First-principles data

At the GGA-PBE level, monoclinic Tm4Nb2O11 in C2/m (remark: 4f levels left out) shows a calculated minimum direct band gap of 2.90 eV.
At the r²SCAN level, monoclinic AgBaF6 in C2/m shows a calculated minimum direct band gap of 0.67 eV.
According to GGA-PBE, monoclinic Mg2(OH)3Br in P21/m has a calculated minimum direct band gap of 4.12 eV.
At the r2SCANh level, cubic NaLi2As in Fm-3m shows a calculated minimum direct band gap of 2.80 eV, a ρ_calc of 2.86 g cm⁻³ and a formation energy with respect to competing phases of 18 meV atom⁻¹.
According to r2SCANh, Mg3Sn2P4Po in P1 has a calculated minimum direct band gap of 1.93 eV, a ρ_calc of 3.99 g cm⁻³ and a formation energy with respect to competing phases of 47 meV atom⁻¹.
At the HSE06 level, orthorhombic S2Br2 in Aea2 shows a calculated minimum direct band gap of 3.13 eV.
According to HSE06+D3, rhombohedral ScSiTe3 in R-3 has a calculated minimum direct band gap of 1.60 eV, a ρ_calc of 5.36 g cm⁻³ and a formation energy with respect to competing phases of -61 meV atom⁻¹.
According to r²SCAN, FeRhF6 in R-3 has a calculated minimum direct band gap of 1.32 eV.